First-principles data

Q: What does GAM give for Sc4AsSe4 (110) in I4/m (18.0 Å slab)?
A: The electronic DOS in a window of about ±0.2 eV centered on the Fermi energy is 0.412 states/eV per atom.